Computed values

* reaction Al(CH3CH(CH2)CH3)2(CH3O)* → Al(CH3CH(CH2)CH3)2* + CH3O* on Al-terminated Al3Ta(110): rev-vdW-DF2 Al-O distance in the transition state (breaking bond) 2.75 Å, magnitude of the transition state's imaginary frequency (rigid slab) 152 cm-1, net Bader charge on the adsorbate in the transition state -1.09 e, zero-point correction to the forward barrier -0.01 eV
* gas-phase dissociation SiMe3(acac) → SiMe3 + acac, acac: acetylacetonato: B2GP-PLYP-D3(BJ)//ωB97X-D3(BJ) (remark: not checked against measurements) bond dissociation energy at 0 K 4.28 eV
* the reaction HCN* → CH* + N* on Al-terminated θ-CuAl2(001): harmonic transition-state theory on optB88-vdW//rev-vdW-DF2 (remark: the same calculation in rev-vdW-DF2 missed its lab check on barriers; the surface itself rearranges) log10 of the forward rate constant in s⁻¹ (200 °C) 3.5, log10 of the forward rate constant in s⁻¹ (300 °C) 5.2, log10 of the forward rate constant in s⁻¹ (400 °C) 6.4
* the reaction OH* → H* + O* on Rh(111) precovered with 9.9 O per nm², 1.01 nm² cell: harmonic transition-state theory on r2SCAN+rVV10//rev-vdW-DF2 (remark: the same calculation in rev-vdW-DF2 missed its lab check on clean surfaces' barriers; the layer rearranges into a higher form than its reference, and a lower one may exist; the search may have missed a lower arrangement of the layer; the slab's lower magnetic state isn't used) log10 of the forward rate constant in s⁻¹ (200 °C) -0.3, log10 of the forward rate constant in s⁻¹ (300 °C) 2.1, log10 of the forward rate constant in s⁻¹ (400 °C) 3.7